Calculated properties

## Zr6PdBi2 (P-62m)
DFT-r2SCAN results
ρ_calc: 8.69 g/cm³
decomposition energy ΔEd (compound minus competing phases): -30 meV per atom
atomization energy per atom: 5.23 eV/atom
DOS at EF: 0.65 per eV per atom

## rhombohedral Al4C3 (#166)
DFT-r2SCAN results
ρ_calc: 2.98 g/cm³
decomposition energy ΔEd (compound minus competing phases): -220 meV per atom
atomization energy per atom: 5.54 eV/atom
measured: density 2.95 g/cm³ (hexagonal, 298 K)

## BNb (#225)
DFT-r2SCAN results
ρ_calc: 7.03 g/cm³
atomization energy per atom: 6.97 eV/atom
DOS at EF: 0.19 per eV per atom
measured: BNb (Cmcm): density 7.5 g/cm³

## NaBC (P63/mmc)
DFT-r2SCAN results
ρ_calc: 2.68 g/cm³
decomposition energy ΔEd (compound minus competing phases): 24 meV per atom
atomization energy per atom: 5.08 eV/atom

## AuLiS (#70)
DFT-r2SCAN results
ρ_calc: 6.85 g/cm³
decomposition energy ΔEd (compound minus competing phases): -6 meV per atom
atomization energy per atom: 3.48 eV/atom

## tetragonal SrSnO3 (I4/mcm)
r²SCAN+rVV10 results
ρ_calc: 6.42 g/cm³
decomposition energy ΔEd (compound minus competing phases): 7 meV per atom
atomization energy per atom: 5.32 eV/atom
measured: SrSnO3 (perovskite, Pnma): density 6.434 g/cm³ (from unit-cell volume)

## calcite-type InBO3 (R-3c)
r²SCAN+rVV10 results
ρ_calc: 5.54 g/cm³
decomposition energy ΔEd (compound minus competing phases): -93 meV per atom
atomization energy per atom: 5.84 eV/atom

## AgSbSe (#62)
DFT-r2SCAN results
ρ_calc: 5.79 g/cm³
decomposition energy ΔEd (compound minus competing phases): 28 meV per atom
atomization energy per atom: 2.78 eV/atom

## BaO6V2 (#21)
r²SCAN+rVV10 results
ρ_calc: 4.00 g/cm³
decomposition energy ΔEd (compound minus competing phases): -9 meV per atom
atomization energy per atom: 6.11 eV/atom

## As4Cd7P12PtSi8 (#1)
r²SCANh results
ρ_calc: 4.57 g/cm³
decomposition energy ΔEd (compound minus competing phases): 65 meV per atom

## Sc5As2Se (Pnma)
r²SCAN+rVV10 results
ρ_calc: 4.85 g/cm³
decomposition energy ΔEd (compound minus competing phases): 24 meV per atom
atomization energy per atom: 5.03 eV/atom
DOS at EF: 0.64 per eV per atom

## AlO4SiTl (#14)
r²SCAN+rVV10 results
ρ_calc: 5.23 g/cm³
decomposition energy ΔEd (compound minus competing phases): -29 meV per atom
atomization energy per atom: 5.92 eV/atom

## GaLiMo2O8 (#2)
r²SCAN+rVV10 results
ρ_calc: 4.33 g/cm³
decomposition energy ΔEd (compound minus competing phases): 2 meV per atom
atomization energy per atom: 5.44 eV/atom
measured: GaLiMo2O8 (phase not stated): density 4.13 g/cm³ (single crystal)

## Rh3Ti4 (#139)
DFT-r2SCAN results
ρ_calc: 7.92 g/cm³
decomposition energy ΔEd (compound minus competing phases): 26 meV per atom
atomization energy per atom: 5.73 eV/atom
DOS at EF: 0.98 per eV per atom

## CaSb2Te4 (R-3m)
r²SCAN+rVV10 results
ρ_calc: 5.72 g/cm³
decomposition energy ΔEd (compound minus competing phases): 39 meV per atom
atomization energy per atom: 3.15 eV/atom

## BaCaGe (#62)
DFT-r2SCAN results
ρ_calc: 4.15 g/cm³
decomposition energy ΔEd (compound minus competing phases): -36 meV per atom
atomization energy per atom: 3.38 eV/atom

## AgAlCa2 (#63)
DFT (LDA) results
ρ_calc: 3.78 g/cm³
decomposition energy ΔEd (compound minus competing phases): 35 meV per atom
DOS at EF: 0.65 per eV per atom

## NiPTa (#62)
DFT-r2SCAN results
ρ_calc: 11.76 g/cm³
decomposition energy ΔEd (compound minus competing phases): 0 meV per atom
atomization energy per atom: 6.14 eV/atom
DOS at EF: 0.13 per eV per atom

## CaTe4Tm2 (#10)
r²SCANh results
ρ_calc: 6.22 g/cm³
measured: CaTe4Tm2 (rhombohedral): density 6.27 g/cm³

## B2CrFe3 (#42)
DFT-r2SCAN results
ρ_calc: 7.27 g/cm³
decomposition energy ΔEd (compound minus competing phases): 95 meV per atom
atomization energy per atom: 5.15 eV/atom
DOS at EF: 0.56 per eV per atom

## Ge2LaRh (#63)
DFT-r2SCAN results
ρ_calc: 7.76 g/cm³
decomposition energy ΔEd (compound minus competing phases): -13 meV per atom
atomization energy per atom: 5.21 eV/atom
DOS at EF: 0.44 per eV per atom

## Ag2CdSiTe4 (#121)
DFT-r2SCAN results
ρ_calc: 5.70 g/cm³
decomposition energy ΔEd (compound minus competing phases): 5 meV per atom
atomization energy per atom: 2.79 eV/atom

## Cu2Pd3Se4 (#14)
DFT-r2SCAN results
ρ_calc: 7.91 g/cm³
decomposition energy ΔEd (compound minus competing phases): 26 meV per atom
atomization energy per atom: 3.64 eV/atom
DOS at EF: 0.15 per eV per atom
measured: density 8.02 g/cm³ (jagueite, natural, slightly Ag-bearing, X-ray density)

## Sr2Au2Hg (P4/mbm)
r²SCAN+rVV10 results
ρ_calc: 9.36 g/cm³
decomposition energy ΔEd (compound minus competing phases): 16 meV per atom
atomization energy per atom: 3.15 eV/atom
DOS at EF: 0.57 per eV per atom